| Formula | Symmetry | Case | experimental value | Theory | Remark | VBM depth below vacuum [eV] |
|---|---|---|---|---|---|---|
| WSSe | - | 2D sheet | - | r2SCAN | doubtful | 5.29 |
| Na2MgCl4(100) surface | Pbam | 10.3-Å-thick slab | - | HSE06@PBE | - | 7.80 |
| ZrO2 | - | (100) film, about 10 Å thick | - | PBE | - | 7.29 |
| GeSb2SeTe3 | R3m | 2D sheet, layer count 1 | - | rev-vdW-DF2 | doubtful | 4.65 |
| corundum-type In2O3 | R-3c | (0001) surface, 7.4 Å film | In2O3 (Ia-3): ionisation energy 8.15 eV | PBE0@PBE | - | 8.18 |
| Sb2Se2Te | - | 2D sheet | - | PBE | doubtful | 4.88 |
| MgCdZnO3(11-20) surface | P3m1 | 10.1-Å-thick slab | - | PBE | - | 5.47 |
| rhombohedral Al4C3(11-20) surface | R-3m | 8.3-Å-thick slab | - | HSE06 | - | 5.23 |
| ordered Sn0.5Ge0.5N(010) surface | Ima2 | 3.8-Å-thick slab | - | PBE | - | 4.90 |
| Ga2Al2SiO8 | C2/m | (001) surface, 15.0 Å film | - | PBE | - | 6.63 |
| Ge3SSeTe(010) surface | Cm | 4.0-Å-thick slab | - | HSE06@PBE | - | 5.39 |
| CuGaAsBr | R3m | (11-20) surface, 4.1 Å film | - | PBE+D4 | - | 5.25 |
| In4AlP4As(11-20) surface | R3m | 8.3-Å-thick slab | - | MS2 | - | 5.47 |
| InAlO3 | R3m | (11-20) surface, 9.7 Å film | - | r2SCAN | - | 5.86 |
| w-BN(10-10) surface | P63mc | 11.1-Å-thick slab | - | HSE06 | - | 7.28 |
| zinc-blende InP(110) surface | - | 22.8-Å-thick slab | ionisation energy 5.69 eV (zincblende, (110) face, 300 K, photoemission) | HSE06@PBE | - | 5.55 |
| high-temperature clinoenstatite (MgSiO3) | C2/c | (001)-oriented surface, 7.4-Å-thick slab | - | PBE | - | 5.85 |
| Al2O3 | Pbcn | (010) surface, 9.6 Å film | - | optB88-vdW | - | 6.74 |
| GaAlP2 | P3m1 | (11-20) surface, 5.8 Å film | - | HSE06@PBE | - | 6.18 |
| ordered NaCl0.6I0.4(100) surface | C2/m | 18.4-Å-thick slab | - | PBEsol | - | 6.58 |
| ilmenite-type NiTiO3(0001) surface | - | 9.2-Å-thick slab | - | r2SCAN | - | 5.45 |
| YSc2AlN4 | R3m | (11-20) surface, 6.4 Å film | - | LDA | - | 3.82 |
| Ga3PAs2(100) surface | Imm2 | 5.9-Å-thick slab | - | PBE | - | 5.05 |
| tetradymite-type Sb2SeTe2 | - | 2D sheet, 2-layer stack | - | PBE+D3(BJ) | - | 4.71 |
| wurtzite GaAs(11-20) surface | - | 6.0-Å-thick slab | GaAs (F-43m): ionisation energy 5.56 eV | HSE06@PBE | - | 5.68 |
| WMoO6 | Pm | sheet, 2 layers | - | PBE0@PBE | doubtful | 9.16 |
| Ge | P43212 | (001) surface, 10.7 Å film, hydrogen-capped | - | HSE06 | - | 5.38 |
| Ta2O5(010) surface | Cmmm | 12.9-Å-thick slab | - | PBE0@PBE | - | 7.18 |
| LiBSe2(11-20) surface | P3m1 | 8.8-Å-thick slab | - | LDA | - | 4.63 |
| P | - | Ge substituting for P in a sheet, 1 in 32 | - | r2SCAN | - | 6.03 |
| ilmenite NaSbO3(11-20) surface | - | 5.3-Å-thick slab | - | HSE06 | doubtful: the cells may differ in a second way, such as a distortion that only some of them made, so their differences needn't come from the stated change | 7.94 |
| Nb2O5(010) surface | Pmmn | 19.5-Å-thick slab | Nb2O5 (phase not stated): ionisation energy 7.79 eV | HSE06@PBE | - | 7.00 |